Simulation summary

Q: What does HSE06 give for a (001)-oriented film of Hf2IrPd (around 9 Å in thickness, indices relative to the ordered structure's axes, outermost Ir exchanged for Rh)?
A: The calculated band gap is 0.00 eV.

Q: What does HISS+SOC give for an AgAl2CuSe4(100) slab [I-42m, tetragonal] (d_slab = 14.0 Å)?
A: The calculated band gap is 1.66 eV.

Task: estimate the optB86b-vdW result for the (110) surface of Hf2VPt [P4/mmm] (6.9 Å film).
Answer: calculated band gap 0.00 eV

Task: estimate the HSE06 result for an Al5PdRh4(110) slab [P4/mmm, tetragonal] (d_slab = 4.2 Å).
Answer: calculated band gap 0.00 eV